{"formula": "Sr6Zn2Bi", "sg": "Immm", "xc": "DFT (r2SCAN)", "electronic DOS at the Fermi energy [per eV per atom]": 0.58}
{"formula": "Cu2NiGeO4", "sg": "Fmm2", "xc": "r2SCAN+U", "electronic DOS at the Fermi energy [per eV per atom]": 0.13}
{"formula": "Mg2RhGe2", "sg": "P4/mbm", "xc": "DFT (r2SCAN)", "electronic DOS at the Fermi energy [per eV per atom]": 0.18}
{"formula": "Ta11Nb", "sg": "Cmmm", "xc": "DFT (r2SCAN)", "electronic DOS at the Fermi energy [per eV per atom]": 1.25}
{"formula": "Dy4Co3Ga16", "sg": "P4/mmm", "xc": "DFT (r2SCAN)", "electronic DOS at the Fermi energy [per eV per atom]": 0.16}
{"formula": "Nb3Fe2", "sg": "P4/mmm", "xc": "DFT (r2SCAN)", "electronic DOS at the Fermi energy [per eV per atom]": 0.81}
{"formula": "Hf2Cu2Al", "sg": "P4/mbm", "xc": "DFT (r2SCAN)", "electronic DOS at the Fermi energy [per eV per atom]": 0.49}
{"formula": "Li2PdCl5", "sg": "Cmcm", "xc": "r2SCAN+rVV10", "electronic DOS at the Fermi energy [per eV per atom]": 0.071}
{"formula": "Y5P4Se", "sg": "Immm", "xc": "DFT (r2SCAN)", "electronic DOS at the Fermi energy [per eV per atom]": 0.18}
{"formula": "Pd3BiSb2", "sg": "Cmcm", "xc": "DFT (r2SCAN)", "electronic DOS at the Fermi energy [per eV per atom]": 0.42}
{"formula": "Hf5Rh4Zn", "sg": "P4/mmm", "xc": "DFT (r2SCAN)", "electronic DOS at the Fermi energy [per eV per atom]": 0.67}
{"formula": "BaSr3Pd", "sg": "Pm-3m", "xc": "DFT (r2SCAN)", "electronic DOS at the Fermi energy [per eV per atom]": 0.58}